Simulation summary

With r²SCAN, we obtain for polar orthorhombic (Pca21) ZrO2 with Sc on 6.25% of the cation sites and H on 3.12% of the anion sites (stress-free, one quasi-random Zr30Sc2O62H2 cell) (remark: not checked against measurements) a mean optical permittivity of 5.03. With r2SCAN+rVV10, we obtain for P21/c ZrO<sub>2</sub> with N and H substituting for 1.56% and 1.56% of the anions respectively (Zr<sub>32</sub>O<sub>62</sub>NH supercell, cell shape and volume relaxed to zero stress) (remark: not checked against measurements) a mean optical permittivity of 4.95. With LDA, we obtain for HfO<sub>2</sub> in the tetragonal P42/nmc structure with Sc replacing 6.25% of the cations and H replacing 3.12% of the anions (unstressed, disorder represented by a single Hf<sub>30</sub>Sc<sub>2</sub>O<sub>62</sub>H<sub>2</sub> quasirandom cell) (remark: not checked against measurements; the cell is held, and may deform if free) a mean optical permittivity of 5.25. With r²SCAN, we obtain for Li-doped polar orthorhombic HfO<sub>2</sub> (Pca2₁) with Li on 6.25% of cation sites and charge-compensating vacancies on 4.69% of O sites (unstressed, disorder represented by a single Hf<sub>30</sub>Li<sub>2</sub>O<sub>61</sub> quasirandom cell) (remark: not checked against measurements; the cell is held, and may deform if free) a mean optical permittivity of 4.52.